DFT-r2SCAN run on rubidium phosphinate (RbH2PO2) [Pnma, orthorhombic] finished: a-axis hole effective mass = 2.9 m₀, hole mass along the b-axis = 13 m₀, c-axis hole mass m_h,c = 22 m₀